compound	space group	system	theory	remark	result
MgSnN2	P3m1	neutral vacant N site (VN) (next to 1 Mg and 3 Sn), 36-atom supercell at -2% equibiaxial strain parallel to (0001), pure elements as reservoirs	r2SCAN+rVV10	doubtful: it includes the strain energy of another functional's geometry	formation energy 2.20 eV
MgCdZn2O4	Pm	Cu incorporated on the Zn sublattice (CuZn) (site 1 of 2), doped with 12.5% copper	PBE	-	total magnetization of the cell 0.999 μB; maximum local spin moment 0.581 μB